First-principles data

Calculations on Cu$_3$PSe$_4$(010) [Pmn2$_1$] deposited on SnS(100) [Pnma] with r2SCAN+rVV10 yield a work of separation of 0.32 J/m², a shortest distance across of 2.74 Å and an interface dipole of 0.25 eV.
With r2SCAN+rVV10, we obtain for BiFeO$_3$(11$\bar{2}$0) [R3c] deposited on LaInO$_3$(100) [Pnma] a work of separation of 2.38 J/m², a shortest distance across of 1.93 Å and an interface dipole of 0.91 eV.
With r2SCAN+rVV10, we obtain for TaMoN(001) [P4/nmm] deposited on ZnP$_2$(001) [P4$_3$2$_1$2] (remark: this method failed a lab check: work of separation) a work of separation of 1.00 J/m².
Calculations on BeS(110) [F$\bar{4}$3m] deposited on GeO$_2$(100) [P4$_2$/mnm] with r2SCAN+rVV10 yield a work of separation of 0.19 J/m², a shortest distance across of 3.12 Å and an interface dipole of -0.05 eV.
With r2SCAN+rVV10, we obtain for TiGa$_3$(101) [I4/mmm] deposited on TeO$_2$(100) [P4$_1$2$_1$2] (remark: this method failed a lab check: work of separation) a work of separation of 2.53 J/m².
Calculations on Hf$_3$Ge$_2$(100) [P4/mbm] deposited on CoAl(110) [Pm$\bar{3}$m] with r2SCAN+rVV10 yield a work of separation of 3.09 J/m², a shortest distance across of 2.29 Å and a contact potential of -1.60 eV.
Calculations on Hf(0001) deposited on HfO$_2$(111) (baddeleyite structure) with r2SCAN+rVV10 (remark: this method failed a lab check: a work of adhesion's change between two substrates) yield a work of separation of 2.29 J/m², a work of adhesion (at most twice the metal's surface energy) of 2.29 J/m² and a contact angle of 87 degrees.
Calculations on LaS(100) [Fm$\bar{3}$m] deposited on ScN(100) [Fm$\bar{3}$m] with r2SCAN+rVV10 (remark: this method failed a lab check: work of separation) yield a work of separation of 0.84 J/m².
With r2SCAN+rVV10, we obtain for TiN(001) on MgAl2O4(001) (spinel structure) (remark: this method failed a lab check: a work of adhesion's change between two substrates) a work of separation of 2.38 J/m² and a work of adhesion (at most twice the metal's surface energy) of 2.38 J/m².
With r2SCAN+rVV10, we obtain for R-3 Ba2BiSbO6(10-14) on F-43m BeSe(110) a work of separation of 1.40 J/m², a shortest distance across of 1.53 Å and an interface dipole of -1.35 eV.
Calculations on Cmcm ZrSi2(010) on Pm-3m Ni3Ge(111) with r2SCAN+rVV10 yield a work of separation of 3.90 J/m², a shortest distance across of 2.25 Å and a contact potential of 0.32 eV.
Calculations on GaN(110) [F$\bar{4}$3m] deposited on Ca$_3$SiO(001) [Pnma] with r2SCAN+rVV10 yield a work of separation of 1.49 J/m², a shortest distance across of 2.30 Å and an interface dipole of 2.50 eV.